Calculated properties

## MoVS3Te (P-6m2)
PBEsol+DMFT results
largest lasting moment of a d shell in the paramagnet: 0.549 μB
largest instantaneous moment of a d shell: 1.832 μB